We ran r2SCAN on the Σ5(670)/(9-20)[001] asymmetric tilt GB in fcc Rh (remark: not checked against measurements) and found that its work of separation of the interface is 3.88 J m⁻².